First-principles data

According to r2SCAN+U shifted to the HSE06 gap, triclinic F5 O7 V6 (P1) has a calculated onset above band gap of 0.23 eV, an onset of direct absorption at 10 per μm of 2.01 eV, a direct absorption at 589 nm of 8.1 per μm and an efficiency of an ideal solar cell 0.5 μm thick by direct absorption of 20.6 %.